{"formula": "B6La4O15", "sg": "C2/c", "xc": "DFT-HSE06", "calculated band-gap energy [eV]": 6.53}
{"formula": "NpO8Pb2Te", "sg": "P21/c", "xc": "DFT-HSE06", "calculated band-gap energy [eV]": 3.05}